Within r2SCAN meta-GGA, the Σ33 (118)[1-10] symmetric tilt grain boundary in fcc Al is found to have a shortest Al-Al distance of 2.53 Å.
the Σ31 (7-32)[11-2] symmetric tilt grain boundary in CsCl-type RuAl was studied in r2SCAN meta-GGA, where its shortest Al-Al distance equals 2.47 Å, its shortest Al-Ru distance equals 2.37 Å and its shortest Ru-Ru distance equals 2.29 Å.